Computed values

Q: What does PET-OMAD-S (machine-learned potential) give for VRhSn (F-43m, cubic)?
A: The shear modulus (Hill average) is 47.73 GPa, the Young's modulus (Hill average) is 129.8 GPa, the elastic constant C11 is 223.7 GPa, the elastic constant C12 is 120.3 GPa, the elastic constant C44 is 45.26 GPa and the Poisson's ratio (Hill average) is 0.360.

Q: What does HSE give for Ag3Al (I4/mmm, tetragonal)?
A: The computed band gap is 0.00 eV.

Q: What does GGA-PBEsol give for Pt2Si (Immm, orthorhombic)?
A: The formation energy is -0.50 eV/atom.
Measurements on Pt2Si (I4/mmm) find a formation enthalpy of -0.737 eV/atom (298 K).

Task: estimate the HSE result for Au2SnSb (R-3m) (+0.75% biaxial strain in the (11-20) plane).
Answer: lowest optical phonon at the zone centre (negative if imaginary) 73.92 cm⁻¹

Task: estimate the LDA result for YSc2Al6 (P6/mmm, hexagonal).
Answer: volume 18.3 Å³/atom

Q: What does mBEEF give for W2Ru2CN (Imm2) (on the lattice of Ti2Ru2CN)?
A: The density of states within about 0.2 eV of the Fermi level is 0.612 states/eV per atom.

Task: estimate the GGA-PBEsol result for BaPdNiAl (R3m, rhombohedral).
Answer: lowest optical phonon at the zone centre (negative if imaginary) 58.96 cm⁻¹, resistivity from phonons at 300 K (in the basal plane) 17.86 μΩ cm, resistivity from phonons at 300 K (along c) 69.01 μΩ cm, electron-phonon coupling constant λ 0.390 and electrons' mean free path at 300 K 6.381 nm

Q: What does HSE give for MgYAu2Cd2 (P-3m1, trigonal) (+0.5% biaxial strain parallel to (0001))?
A: The computed band gap is 0.00 eV.

Q: What does PBEsol+D3(BJ) give for InGa3P4 (R3m) (on the lattice of InGa3As4)?
A: The computed smallest direct gap is 0.323 eV.

Q: What does HISS give for CaF2-type CoSi2 (remark: without LO-TO splitting)?
A: The highest zone-center phonon is 363 cm-1.

Task: estimate the r²SCAN result for Mg2Al3InO8 (Cm, monoclinic).
Answer: static dielectric constant 16.1

Task: estimate the HSE result for SrLaPd2Sb2 (P-3m1, trigonal) (remark: without LO-TO splitting).
Answer: highest zone-center phonon 193 cm-1